{"formula": "SrMoF6", "sg": "I4/m", "case": "+2% uniaxial strain along [110]", "xc": "DFT (r2SCAN)", "remark": "doubtful: the cells may differ in a second way, such as a distortion that only some of them made, so their differences needn't come from the stated change", "minimum first-shell coordination distance d_min of Sr [Å]": 2.367, "d_max from Sr to its first coordination shell [Å]": 2.508}